Simulation summary

1. amorphous WO3 slab with a surface OH density of 4.1 per nm², modeling the native oxide on tungsten, reaction O-H* + Ru(EtCp)(dmpd) → O-Ru(EtCp)* + Hdmpd (Ru(EtCp)(dmpd) = (2,4-dimethylpentadienyl)(ethylcyclopentadienyl)ruthenium), 1.46 nm² surface unit cell: optB88-vdW//r2SCAN+rVV10 (remark: r2SCAN+rVV10 missed its lab check on barriers; a lower path may exist; one patch of a glass that a learned potential made; the saddle may be that of another motion) activation barrier relative to the adsorbed state 0.16 eV, TS energy relative to separated reactants -1.05 eV, highest barrier measured from an on-path minimum 0.32 eV